Task: estimate the r²SCAN result for the (110) surface of Hf2TaNi (space group P4/mmm) (6.6 Å film).
Answer: workfunction 4.09 eV